First-principles data

compound  symmetry  case  method  result
rhombohedral Pb2ZrTiO6  R3m, No. 160  substitutional Li impurity at the Zr site  DD-RSH-CAM  d_min(Li–O), q = +3 2.06 Å; distance of the Li atom from the lattice site, charge +3 0.19 Å; d_min(Li–O), q = +2 1.99 Å; distance of the Li atom from the lattice site, charge +2 0.48 Å; d_min(Li–O), q = +1 1.93 Å; distance of the Li atom from the lattice site, charge +1 0.46 Å
tetragonal ZrSiO4  I41/amd, No. 141  substitutional Li impurity at the Si site  DD-RSH-CAM  d_min(Li–O), q = 0 1.76 Å; distance of the Li atom from the lattice site, charge 0 1.66 Å; d_min(Li–O), q = -2 1.78 Å; distance of the Li atom from the lattice site, charge -2 0.16 Å; d_min(Li–O), q = -3 1.81 Å; distance of the Li atom from the lattice site, charge -3 0.01 Å